First-principles data

Zr4GaAl (P4/mcc), Sn substituting for Ga, 1 in 4; HSE06 hybrid DFT; substitution energy: -0.13 eV
RbMgIrCl6 (P312), neutral H interstitial, 27-atom cell, from the pure elements; HSE06 hybrid DFT (remark: doubtful: it includes the strain energy of another functional's geometry); defect formation energy: 1.37 eV
CrAl (Pnma, orthorhombic), neutral vacancy on the Cr sublattice (next to 10 Al and 4 Cr), simulation box of 32 atoms; PBEsol+DMFT; largest lasting moment of a d shell in the paramagnet: 0.811 μB; largest instantaneous moment of a d shell: 2.215 μB
SrPt₂As₂(001) slab (P2₁/c, monoclinic), 13.3 Å thick layer; DFT (PBEsol); density of states within about 0.4 eV of the Fermi level: 0.456 states/eV per atom